Simulation summary

With RPBE on rescaled r2SCAN geometries, we obtain for a free-standing wire, 0.86 nm across and running along [110], of TiAl3 (I4/mmm) (D022, Al15Ti5 per repeat unit, i.e. 20 atoms) a highest atom-resolved magnetic moment of 1.34 Bohr magnetons, a lowest signed atom-resolved magnetic moment (positive along the largest moment) of -0.84 Bohr magnetons and a net magnetic moment per 20-atom cell (sum of atomic moments) of 1.11 Bohr magnetons.
With r2SCAN+rVV10, we obtain for the reaction GeH4(g) → GeH3* + H* (dissociative adsorption; GeH3 goes to the N atom and H to the Al atom) at two bonded surface atoms (bare Al and bare N) on clean AlN(11-20) surface (computational cell spanning 1.07 nm^2) a change in the supercell dipole moment along the outward surface normal from the pre-reaction surface to the TS of 0.01 e Å and a dipole change Δp along the outward normal, adsorbed products vs. surface before the step of 0.07 e Å.
With HSE06 on r2SCAN geometries, we obtain for an In atom (bonded to 5 O; to 6 O without the defect; 3.70 Å from the defect) at an O vacancy holding two H (charge +2; as one H on metal and a hydroxyl; the missing O was bonded to 1 In, 1 Ga and 1 Zn; nearest metals Zn at 1.9 Å, Ga at 1.9 Å, In at 2.3 Å, Ga at 3.3 Å and In at 3.7 Å) in amorphous In-Ga-Zn oxide (In:Ga:Zn = 3:2:1) (remark: such values missed their lab check, which had only other elements; a learned potential made the glass) a QCC C_Q for In-115 of 140 MHz.
With HSE06 on r2SCAN geometries, we obtain for an In atom (bonded to 6 O; 2.60 Å from the defect) at interstitial H (charge +1; as a hydroxyl; nearest metals Zn at 2.4 Å, Zn at 2.5 Å, Zn at 2.5 Å, In at 2.6 Å and In at 2.7 Å) in amorphous phase of In-Ga-Zn-O with 5:1:3 cation stoichiometry (remark: such values missed their lab check, which had only other elements; a learned potential made the glass; the structure isn't a minimum in HSE06; includes a lasting rearrangement of the glass) a QCC C_Q for In-115 of -183 MHz.
With r²SCAN, we obtain for scandium substituting for hafnium in ZrHfO4 (Pc) (spin-polarized, total moment 2 μB at charge state +1 and 1 μB at charge state 0) (remark: the same atoms are lower as another defect; one charge would lose its carrier to a band) a ΔQ (+1/0) of 2.12 amu^½ Å and a ΔR_max between charge states +1 and 0 of 0.13 Å.
Calculations on niobium substituting for aluminum in α-Al2O3 (R-3c) (charge -1, spin 3/2, about C3 symmetry, nucleus: Nb with 6 O at 2.11 to 2.16 Å, part of the defect and with the most spin) with DD-PBE0 on HSE06 geometries yield a spin density integrated over the atom's Voronoi cell of 2.208 electrons.
With HSE06 ΔSCF, we obtain for a Si atom (bonded to 3 O at 1.59 to 1.62 Å and 1 N at 1.69 Å; 4.2 Å from the defect's centre; 0.4 Å into the amorphous SiO2 from the interface) at interstitial O (charge +1; spin moment 1 μB; 0.6 Å into the amorphous Si3N4 from the interface) in a stack of SiO2/Si3N4 interface (remark: atoms' shifts narrowly missed their lab check; one small model of the interface; the mean of any spin-split line; the frozen core made Si's shifts 12% too large in test molecules; includes this model's interface dipole) an EB − ⟨EB⟩ for Si 2p (average taken inside the amorphous Si3N4 without the defect) of 0.99 eV.
With r²SCAN, we obtain for the iron–lithium complex (Fe_Ga–Li_Ga) in wurtzite GaN (P6_3mc) (charge -2, Cs symmetry, local vibrational mode: the 7th highest of 9, in a phonon gap) a proportion of the vibrational mode's kinetic energy localised on the lithium of the defect of 0.32, a fractional contribution to the mode's kinetic energy from the larger contributor of 2 nitrogen atoms 2.02 Å from the defect's lithium of 0.20, a KE(N)/KE(mode) for N at 2.02 Å from defect Li (lower ratio of 2 such atoms) of 0.13, a kinetic energy fraction of the mode localized on a Ga atom near the defect of 0.07 and an inclination to the c axis of the motion of the lithium atom in the defect of 78 degrees.
Calculations on substitutional Sc (Nb site) at the 1/2⟨111⟩ dislocation of screw character in Nb (Im-3m) (b = 1/2⟨111⟩, line direction ⟨111⟩, defect spacing of 8.5 Å along the line) with r2SCAN on PBEsol geometries (remark: this method missed its lab check in other metals) yield a binding energy to the dislocation (positive = attractive) of 0.21 eV.
Calculations on the aqueous oxidation of the Ga-P bond of Ga(OH)2(H2O)-PH2 (a cluster model of GaP) by H2O2 (2 further explicit waters, etchant at 1 mol/L, multistep oxidation) with r2SCAN-D4/SMD//B3LYP-D4 (remark: this method missed its lab check; includes the metal's uptake of water; the metal may hold too few waters) yield a relative Gibbs energy of the post-reaction complex (25 °C, separated reactants as zero) of -352.6 kJ mol⁻¹.
Calculations on an O atom (of a hydroxyl; neighbours Ga at 1.89 Å (which has 4 O), In at 2.35 Å (6 O), Zn at 2.38 Å (5 O); H at 0.970 Å; 0.97 Å from the defect) at interstitial H (charge +1; as a hydroxyl; nearest metals Ga at 2.4 Å, In at 2.7 Å, Ga at 3.0 Å, Zn at 3.1 Å and Ga at 3.4 Å) in amorphous phase of In-Ga-Zn-O with 1:4:1 cation stoichiometry (broadened by 1 eV, energy scale aligned to the experimental peak of ZnO) with LAK with a full core hole on r2SCAN geometries (remark: such values missed their lab check; a learned potential made the glass) yield an O K-edge onset energy (σ = 0.25 Mb) of 533.67 eV, a center of mass of the O K-edge XAS spectrum between 528 and 548 eV of 539.39 eV, an energy position of peak 1 of 3 in the O K-edge X-ray absorption near-edge structure of 535.6 eV, an energy of the 2nd of 3 peaks in the O K-edge XANES of 539.8 eV and an energy of the 3rd of 3 peaks in the O K-edge XAS spectrum of 546.5 eV.
With r²SCAN, we obtain for the metal with the most spin at an O vacancy holding one H (charge 0; with one electron trapped on metals) in amorphous InGaZnO4 (remark: not checked against measurements; a learned potential made the glass; this method's Ga and In couplings were 30 to 70% too small in two measured radicals; the isotropic part lacks core polarization; such forms are almost never the stable ones; most sites may ionize in a larger cell; some sites aren't minima in HSE06; some sites ionize in HSE06; some sites have a separate and much higher structure than the next lower charge's) an isotropic ¹¹⁵In hyperfine constant averaged over the 4 sites coordinated by 5 O of 2813 MHz.
Calculations on the band of the O-H stretch of hydrogen-bonded OH bonded to Hf and Si (one mode per cell) at the reacting site after the step O-HfI3* + H → O-HfI2* + HI (earlier: HfI4 binds at O-H and loses I as HI) on α-cristobalite SiO2(101) with a single-silanol density of 4.9 nm⁻² (slab model with a cell area of 1.6 nm²) with rev-vdW-DF2 (remark: such values missed their lab check in r2SCAN+rVV10; the product may have lower forms) yield a harmonic frequency ω of 3379 1/cm.
With PBEsol on rescaled r2SCAN geometries, we obtain for a free-standing wire, 0.61 nm across and running along [10-10], of Al3Ni2 (P-3m1) (15 atoms per unit cell, composition Al9Ni6, T = 300 K, transport along the wire axis) (remark: not checked against measurements; very sensitive to the Fermi level) a ballistic conductance for a Fermi level shift of -0.2 eV of 4.48 G₀, a ballistic conductance for a Fermi level shift of -0.1 eV of 2.88 G₀, a ballistic conductance for a Fermi level shift of +0.1 eV of 3.61 G₀ and a ballistic conductance for a Fermi level shift of +0.2 eV of 3.78 G₀.
Calculations on an O atom (bonded to 3 Al at 1.82 to 2.15 Å; 4.8 Å from the defect's centre; 6.5 Å into the amorphous Al2O3 from the interface) at an O vacancy (charge 0; 3.8 Å into the amorphous Al2O3 from the interface) in a stack of Al2O3 on Si(001) with PBEsol ΔSCF on HSE06 geometries (remark: atoms' shifts narrowly missed their lab check; one small model of the interface; includes a wider rearrangement of the stack) yield a core-hole screening part of the oxygen 1s XPS peak shift from the mean position inside the defect-free amorphous Al2O3 layer of -0.38 eV.
With HSE06 ΔSCF on r2SCAN+rVV10 geometries, we obtain for a surface N atom (bonded to 2 H, and to Si of the adsorbate; donating an H bond to N; 1.3 Å above the adsorbate-free surface's top heavy atom) beside reacted Si2H6 (split into H5NSi (with NH2 from the slab, with no bond to the surface) and SiH3 (on Si)) on Si(100)-2×1 surface saturated with H–Si–Si–NH2 dimers, all oriented the same way within a row (at a coverage of 0.85/nm²) (remark: its lab check passed, but had no case like this; other products may be lower) a N 1s core ionization energy (relative to the vacuum level of the surface with no adsorbate, calibrated using one experimental peak) of 402.41 eV.
Calculations on lead substituting for gallium in beta-Ga2O3 (C2/m) (1×10²⁰ defects per cm³ on octahedral gallium sites, each of charge +1, ignoring scattering by free electrons and holes) with PBEsol (partly with r2SCAN force constants) + T-matrix and Boltzmann transport (remark: the same calculation in r2SCAN missed its lab check on dopants that give free carriers) yield an average phonon-defect relaxation rate 1/τ at 1.5 THz, mass mismatch only of 3.4 ns⁻¹, an average phonon-defect relaxation rate 1/τ at 2 THz, mass mismatch only of 24 ns⁻¹, an average phonon-defect relaxation rate 1/τ at 3 THz, mass mismatch only of 89 ns⁻¹, an average phonon-defect relaxation rate 1/τ at 4 THz, mass mismatch only of 47 ns⁻¹ and an average phonon-defect relaxation rate 1/τ at 6 THz, mass mismatch only of 24 ns⁻¹.
Calculations on an O atom (bonded to 1 Ga and 2 Zn; to 2 Ga and 2 Zn without the defect; 3.22 Å from the defect) at an O vacancy holding one H (charge -1; as H on metal; the missing O was bonded to 1 Ga and 2 Zn; nearest metals Zn at 1.3 Å, Zn at 2.0 Å, Ga at 2.7 Å, Ga at 3.2 Å and Ga at 3.4 Å) in amorphous Ga-Zn mixed oxide with a molar Ga-to-Zn ratio of 1:2 with r²SCAN (remark: not checked against measurements; a learned potential made the glass; metals trap two of the electrons, and in HSE06 such forms are almost never as stable as charge +1; without the cell's charged background, about 0.2 eV higher per unit of positive charge; with the core hole its sign may differ) yield an initial-state ΔBE(O 1s) vs. the O mean in the defect-free film of -0.41 eV and a change in the atom's initial-state O 1s binding energy on introducing the defect of -0.46 eV.
With r2SCAN+rVV10, we obtain for 2,4-pentanedione (enol form) adsorbed on the bare (100) surface of NiO (associative (non-dissociative) adsorption at 0.73 nm⁻²) (remark: no Hubbard U) a shortest O_ads–Ni_surf bond distance of 2.15 Å, a largest C-O bond length change upon adsorption of 0.017 Å and a maximum change in C–C bond length upon adsorption of -0.012 Å.
Calculations on gaseous TiCl2(OH)2 (name: dichlorodihydroxotitanium) with binary-encounter-Bethe (BEB) theory on G0W0 levels//ωB97X-D3(BJ) (remark: not checked against measurements) yield an electron-impact TICS at 100 eV of 14.0 Å², an electron-impact TICS at 200 eV of 11.4 Å², an electron-impact TICS at 500 eV of 6.79 Å² and an electron-impact TICS at 1000 eV of 4.15 Å².
Calculations on the band of the umbrella of CH3 bonded to Pt (the lower in wavenumber of 2 such; 2 modes per cell) at the reacting site after the step Pt(MeCp)Me3 → C9H15Pt* + H* (Pt(MeCp)Me3 dissociates at a C-H bond of the ring's methyl) on Ir(111), with a quarter layer of O in fcc hollows (2×2) (slab model with a cell area of 1.0 nm²) with GGA-PBEsol (remark: such values missed their lab check in r2SCAN+rVV10; the product may have lower forms) yield an intensity-weighted centroid of the harmonic frequencies of 1184 1/cm.
With RPBE on rescaled r2SCAN geometries, we obtain for a freestanding 2-nm-thick (101)-oriented thin film of ZrAl3 (I4/mmm) (D0_23 structure, 41-layer slab, both surfaces Al-terminated, cut plane 0.49 Å above the next Al layer) (remark: not checked against measurements) an E − E_bulk per atom (0 K, μ of excess atoms set to that of metallic Al) of 0.181 eV per atom and a surface energy per nominal area at 0 K (excess atoms referenced to Al metal) of 1.64 J/m^2.
With HSE, we obtain for beryllium substituting for aluminum in AlIn3As4 (P-43m) (ordered structure, atoms exchanged with the bulk elements) (remark: not checked against measurements) a defect formation energy with EF halfway between the VBM and CBM of 1.16 eV, a q minimizing the formation energy E_f(q) at EF = Eg/2 above the VBM of -1 e and a formation energy in the -1 charge state with the Fermi level at the valence band maximum of 1.68 eV.
With optB86b-vdW on r2SCAN geometries, we obtain for indium substituting for silicon in Mo3Si (Pm-3n) (remark: not checked against measurements) a defect formation energy of dissolved In, chemical potentials fixed by bulk In and bulk Si of 2.09 eV.
Calculations on the barium–fluorine complex (Ba_Hf–F_i) in monoclinic HfO2 (charge 0, spin 1/2, about C1 symmetry, nucleus: Ba with 1 F at 2.40 Å and 7 O at 2.41 to 2.70 Å, part of the defect, 2.43 Å from the atom with the most spin) with HSE (remark: a lower, rearranged state exists; the isotropic part lacks core polarization) yield an isotropic ¹³⁷Ba hyperfine coupling a of 93.9 MHz and an anisotropic ¹³⁷Ba hyperfine parameter b (A∥ = a + 2b) of 52.8 MHz.
Calculations on a wurtzite Al0.67Sc0.33N(0001) thin-film capacitor with its top and bottom Pt(111) electrodes shorted together (8 cation planes thick, ordered alloy with zigzag chains of the rarer cation, fcc Pt strained to fit the film, single domain, with 1/3 O added for each outermost cation at its top interface, polarized toward the top interface) with r2SCAN+rVV10 (remark: not checked against measurements; an interface reacted) yield a P⊥ (E = 0, mid-film structure, vs. layered hexagonal) of 100.7 μC cm⁻², a D-field in the middle of the film of 98.6 μC cm⁻² and an out-of-plane strain at the film centre with respect to bulk constrained to the same in-plane lattice of -0.5 %.
With r²SCAN, we obtain for interstitial beryllium (Be_i) diffusion in Ni2Si (Pnma) (cell setting with b < a < c) a QB(Be, TS) from Bader charge analysis of 1.52 e, a Be magnetic moment at the saddle point of 0 Bohr magnetons, a saddle-point relaxation volume of 13.0 Å3, a shortest Be-Ni interatomic distance at the saddle point of 1.91 Å and a shortest Be-Si interatomic distance at the saddle point of 2.09 Å.
With r2SCAN on HSE06 geometries, we obtain for a rhodium interstitial defect in β-Si3N4 (charge 0, spin 1/2, about C1 symmetry, nucleus: N with 3 Si at 1.75 Å, 2.58 Å from the atom with the most spin) (remark: in a test radical the isotropic part was over 25% off the all-electron value) an isotropic hyperfine parameter A_iso of ¹⁴N of 8.56 MHz and a nitrogen-14 anisotropic hyperfine parameter (A∥ − a)/2 of 1.74 MHz.
With binary-encounter-Bethe (BEB) theory on G0W0 levels//ωB97X-D3(BJ), we obtain for gaseous SnCl2(OEt) (name: dichloro(ethoxo)tin) (remark: not checked against measurements) an electron-impact TICS at 10 eV of 0.0499 Å², an electron-impact TICS at 12 eV of 0.401 Å², an electron-impact TICS at 15 eV of 2.56 Å², an electron-impact TICS at 20 eV of 6.82 Å², an electron-impact TICS at 30 eV of 12.7 Å² and an electron-impact TICS at 50 eV of 17.3 Å².
With r²SCAN, we obtain for an In atom (bonded to 6 O; 3.08 Å from the defect) at an O vacancy holding one H (charge -1; as H on metal; the missing O was bonded to 3 In; nearest metals In at 1.9 Å, In at 2.0 Å, In at 2.7 Å, Zn at 3.0 Å and Zn at 3.1 Å) in amorphous In-Zn mixed oxide with a molar In-to-Zn ratio of 2:1 (remark: such values missed their lab check, which had only other elements; a learned potential made the glass; it may ionize in a larger cell; metals trap two of the electrons, and in HSE06 such forms are almost never as stable as charge +1) a QCC C_Q for In-115 of -224 MHz and a η (EFG) of 0.67.
Calculations on an O atom (neighbours Zn at 1.94 Å (which has 4 O), In at 2.13 Å (4 O), In at 2.13 Å (5 O); 3.48 Å from the defect) at an O vacancy holding one H (charge 0; as H on metal; the missing O was bonded to 2 In and 1 Zn; nearest metals In at 1.9 Å, Zn at 2.0 Å, In at 2.5 Å, Ga at 3.3 Å and In at 3.5 Å) in amorphous In-Ga-Zn oxide (In:Ga:Zn = 3:1:1) with r²SCAN (remark: not checked against measurements; a learned potential made the glass; it may ionize in a larger cell; this form is never the stable one in HSE06) yield an isotropic hyperfine interaction constant of the ¹⁷O nucleus of -26.3 MHz, a smallest-magnitude principal value of the ¹⁷O hyperfine tensor of -19.2 MHz, a principal ¹⁷O hyperfine coupling constant of intermediate magnitude of -19.3 MHz and a principal ¹⁷O hyperfine coupling constant of largest magnitude of -40.3 MHz.
With ωB97X-D3(BJ), we obtain for the post-reaction adduct of the vapor-phase protonolysis PtF6 + (CH3)3CNH2 → Pt((CH3)3CNH)F5 + HF (triplet multiplicity) a H–F distance (bond formed in the reaction) of 0.95 Å and a Mayer bond order of the H–F bond formed in the reaction of 0.89.